First-principles data

| compound | symmetry | system | functional | remark | result |
|---|---|---|---|---|---|
| NbNi2 | Immm | +1.2% shear strain between [001] and [100] | r2SCAN | - | average DOS within approximately ±0.2 eV of the Fermi level 0.701 states/eV per atom; Fermi-surface average of vF 3.962 10⁵ m/s; total energy per atom referenced to zero strain 0.295 meV/atom; shearing stress (τ) 0.586 GPa |
| tetragonal CdSr5 | P4/mmm | - | r2SCAN+D3(BJ)-ATM | - | average DOS within approximately ±0.2 eV of the Fermi level 1.158 states/eV per atom |
| rhombohedral Sn2PSe2 | R-3m | ε_[11-20] = -0.8%, uniaxial | vdW-DF-cx | - | average DOS within approximately ±0.2 eV of the Fermi level 0.231 states/eV per atom |
| tetragonal Mn2Au5Sb | I4/mmm | - | r2SCAN | - | average DOS within approximately ±0.2 eV of the Fermi level 0.364 states/eV per atom; largest single-site spin moment (m_max) 4.316 μ_B |
| tetragonal Al4NiY2Ge2 | I4/mmm | under biaxial strain of -3.6% in the (110) plane | MS-B86bl | - | average DOS within approximately ±0.2 eV of the Fermi level 0.344 states/eV per atom |
| Pd5SnP | P4/mmm | - | vdW-DF3-opt2 | - | average DOS within approximately ±0.2 eV of the Fermi level 0.455 states/eV per atom |
| tetragonal Cu2AgF4 | P-42m | under 1 GPa | r2SCAN+rVV10 | - | average DOS within approximately ±0.2 eV of the Fermi level 0.478 states/eV per atom; spin polarization around the Fermi energy -100 %; largest single-site spin moment (m_max) 0.429 μ_B |
| NiAs-type TiSb | P63/mmc | - | r2SCAN+SOC | - | average DOS within approximately ±0.2 eV of the Fermi level 0.765 states/eV per atom |
| Sr2ZrNbO6 | C2/m | - | r2SCAN | - | average DOS within approximately ±0.2 eV of the Fermi level 0.248 states/eV per atom; arithmetic mean of the Voigt and Reuss shear moduli 65.32 GPa; VRH-averaged elastic modulus E 173.6 GPa; ν_VRH 0.329; polycrystalline longitudinal sound velocity 6.765 km/s; transverse sound velocity vt of the polycrystalline aggregate 3.417 km/s |
| RePtS3Se | P3m1 | - | LDA (VWN) | - | average DOS within approximately ±0.2 eV of the Fermi level 0.644 states/eV per atom; spin polarization around the Fermi energy 39.93 %; largest single-site spin moment (m_max) 0.565 μ_B |
| cubic AlPt3 | Pm-3m | under biaxial strain of +0.8% in the (110) plane | PBEsol+SOC | - | average DOS within approximately ±0.2 eV of the Fermi level 0.670 states/eV per atom; Fermi-surface average of vF 3.496 10⁵ m/s |
| tetragonal Cu4AgBa2Sb3 | P-4m2 | - | PBEsol | doubtful | average DOS within approximately ±0.2 eV of the Fermi level 0.293 states/eV per atom |